Calculated properties

* Ru$_2$Rh$_3$CoAl$_6$ [Pmmm], [001] axis strained uniaxially by -2%: DFT-PBE distance from Rh to its farthest first-shell neighbor 3.018 Å, mean transverse strain ε$_{trans}$ 0.540 %
* RhCo3 [P21/m], -1.5% biaxial strain in the (100) plane: DFT (LDA) distance from Rh to its farthest first-shell neighbor 2.604 Å, strain component in the direction normal to (100) 1.441 %
* RuRh [P2/m], (010) biaxial strain, ε = +2.25%: DFT-PBE distance from Rh to its farthest first-shell neighbor 2.828 Å, strain component in the direction normal to (010) -1.310 %